Simulation summary

substitutional Si at a site 4.0 Å below the Rh(110) surface
functional: rev-vdW-DF2
height h of Si above the top atoms of the bare surface: -3.94 Å
distance of Si from the ideal lattice position: 0.01 Å
Si–Rh nearest-neighbour distance: 2.63 Å
QTAIM charge of Si: 0.71 e
max. host atom displacement: 0.10 Å

atomic Si on the ferromagnetic Co(0001) surface, 2.1 Si atoms/nm², most stable site
functional: rev-vdW-DF2
height h of Si above the top atoms of the bare surface: 1.69 Å
Si–Co nearest-neighbour distance: 2.25 Å
QTAIM charge of Si: 0.38 e
change in the slab's magnetic moment: -1.2 μB

Si substituting for one Ti atom at a depth of 4.2 Å in Al-terminated γ-TiAl(110), indices of the four-atom cell
functional: rev-vdW-DF2
height h of Si above the top atoms of the bare surface: -4.18 Å
distance of Si from the ideal lattice position: 0.02 Å
Si–Ti nearest-neighbour distance: 2.60 Å
Si–Al nearest-neighbour distance: 2.85 Å
QTAIM charge of Si: -1.35 e
max. host atom displacement: 0.24 Å